r²SCAN+rVV10 gives Na2SrNpBr8 (space group P2/m) a CBM effective mass of 22.00 m_e.
r²SCAN+U+rVV10 predicts that Zn2CoBr6 (space group No. 72) has an average net Bader charge per Zn atom of 1.03 e, an average net Bader charge per Co atom of 1.10 e and an average net Bader charge per Br atom of -0.53 e.
r2SCAN meta-GGA gives Sc3PtAl3Sn2 (space group P-62m) an imaginary part of the interband dielectric function at 3 eV of 18 and an imaginary part of the interband dielectric function at 5 eV of 10.
r2SCAN meta-GGA predicts that Mg6Ir2Pt (space group No. 164) has a ρ × λ (worst axis) of 25.8 ×10⁻¹⁶ Ω m².
r²SCAN+U predicts that ordered Ba0.5Ca0.5CoF4 (space group No. 2) has an average cobalt spin moment with its induced spin polarisation included of 3 μB.
r2SCAN meta-GGA gives La6NiRhIr2 (space group No. 146) a wavelength at the reflectance minimum of 650 nm and a reflectivity at the dip of 46 %.
r²SCAN+rVV10 predicts that Te3Se (space group No. 65) has a mean atoms-in-molecules (AIM) basin volume for Te of 30.2 Å³ and a mean atoms-in-molecules (AIM) basin volume for Se of 26.5 Å³.
r2SCAN meta-GGA predicts that La2Ru (space group No. 62) has a V/N of 32.0 Å^3/atom.
r2SCAN meta-GGA gives La2Mn2C3 (space group No. 12) a La 5d orbital occupancy per atom of 2.1, a La 4f orbital occupancy per atom of 0.2, a La 4f-band center vs. E_F (occupied states) of -2.12 eV, a Mn 3d orbital occupancy per atom of 5.7, a Mn 3d-band center vs. E_F (occupied states) of -2.68 eV and a C 2p orbital occupancy per atom of 3.2.
r2SCAN meta-GGA gives Sr5O4 (space group No. 87) a number of electrons per f.u. not assigned to any atom of 0.82.
r2SCAN meta-GGA gives FeCoPd4 (space group No. 123) a first-neighbor distance r(Co–Pd) of 2.62 Å and a first-neighbor distance r(Fe–Pd) of 2.63 Å.
r²SCAN+rVV10 gives PbSn3Br8 (space group No. 166) a formation energy per atom of -0.84 eV atom⁻¹.
r2SCAN meta-GGA predicts that Ti3Rh2Pd2 (space group No. 12) has a Ti 3d orbital occupancy per atom of 2.8, a Ti 3d-band center vs. E_F (occupied states) of -2.53 eV, a Rh 4d orbital occupancy per atom of 8.3, a Rh 4d-band center vs. E_F (occupied states) of -3.29 eV, a Pd 4d orbital occupancy per atom of 9.2 and a Pd 4d-band center vs. E_F (occupied states) of -3.77 eV.
r2SCAN meta-GGA predicts that PbRhIO6 (space group No. 149) has a Pb 6s orbital occupancy per atom of 1.9, an occupied Pb 6s band center relative to the valence band maximum of -5.98 eV, a Pb 6p orbital occupancy per atom of 0.7, an occupied Pb 6p band center relative to the valence band maximum of -4.56 eV, a Rh 4d orbital occupancy per atom of 7.2 and an occupied Rh 4d band center relative to the valence band maximum of -2.32 eV.
r2SCAN meta-GGA predicts that B2 ScRu (space group No. 221) has an orbital-resolved DOS at E_F for Sc 3d (eV⁻¹ per Sc atom) of 0.40 and an orbital-resolved DOS at E_F for Ru 4d (eV⁻¹ per Ru atom) of 0.84.
r²SCAN shifted to the HSE06 gap + spin-orbit coupling predicts that PbC4N6 (space group No. 62) has a n_∞ of 1.97, an electronic part of the relative permittivity (ε_el) of 3.90, an index of refraction at 589 nm of 2.04, a birefringence Δn at long wavelengths of 0.606, a birefringence (λ = 589 nm) of 0.670 and an Abbe number (ν_d) of 19.